According to r²SCAN, Zr2ZnO in Cmcm has a V/N of 15.4 Å³/atom. At the r²SCAN level, BeHg3SeTe3 in Amm2 (at 3 GPa) shows a V/N of 28.8 Å³/atom.